## Ge1 Hf1 Rh2 (114) (I4/mmm)
r2SCAN meta-GGA results
work function: 3.97 eV

## Sc2Os (Fd-3m), (111) surface
r2SCAN meta-GGA results
work function: 2.82 eV

## Ir1 La1 (010) (Cmcm)
r2SCAN+rVV10 results
work function: 2.81 eV

## N9 Ta7 (203) (C2/m)
r2SCAN meta-GGA results
work function: 3.23 eV

## B1 hafnium nitride (100)
r2SCAN+rVV10 results
work function: 2.23 eV
observed: HfN (Fm-3m): work function 3.7 eV

## Mn3Co4Al (I4/mmm), (105) surface
r2SCAN meta-GGA results
work function: 4.05 eV

## Ti2Fe2Ru2AlSiH (Pmmm), (112) surface
r2SCAN meta-GGA results
work function: 4.65 eV

## Ag1 Cs1 Hf1 Te3 (010) (Cmcm)
r2SCAN+rVV10 results
work function: 1.85 eV

## Th5Bi3 (P63/mcm), (21-30) surface
r2SCAN+rVV10 results
work function: 3.51 eV

## Ge3 Mo1 Zr4 (321) (I4/mcm)
DFT-LDA results
work function: 4.16 eV

## PaZrBi (I4/mmm), (001) surface
DFT (PBEsol) results
work function: 3.24 eV

## Be1 Li1 Pt2 (110) (Fm$\bar{3}$m)
DFT (PBEsol) results
work function: 4.27 eV

## Heusler Ni$_{2}$HfGa (331), spin-unpolarized
r2SCAN meta-GGA results
work function: 4.39 eV

## N2 O1 Zr6 (012) (Pnnm)
r2SCAN meta-GGA results
work function: 3.13 eV

## CsCl-type YIr (221)
r2SCAN meta-GGA results
work function: 3.19 eV

## Ca2NiSi3 (P6/mmm), (10-11) surface, no spin
r2SCAN meta-GGA results
work function: 3.08 eV

## Fe3 Sc1 Si2 (21$\bar{3}$0) (P6/mmm)
r2SCAN meta-GGA results
work function: 3.82 eV

## Bi2 Pd1 Pt1 Sb2 (10$\bar{2}$) (P2$_{1}$)
r2SCAN meta-GGA results
work function: 4.20 eV

## Ba1 In1 Pd1 Rh1 Sn1 (101) (P4/nmm)
r2SCAN meta-GGA results
work function: 2.68 eV

## As1 Ge1 Hf1 (001) (P4/nmm)
r2SCAN meta-GGA results
work function: 5.13 eV

## Ni2 Sc1 Zr2 (21$\bar{3}$4) (R$\bar{3}$), spin-unpolarized
r2SCAN meta-GGA results
work function: 3.64 eV

## Ba1 Li1 N1 (001) (P4$_{2}$/mmc)
r2SCAN meta-GGA results
work function: 2.47 eV

## Nb1 Ru2 Y1 (311) (Fm$\bar{3}$m)
r2SCAN meta-GGA results
work function: 3.26 eV

## Ga1 In5 K1 Pt3 (001) (Pmmn)
r2SCAN+rVV10 results
work function: 1.79 eV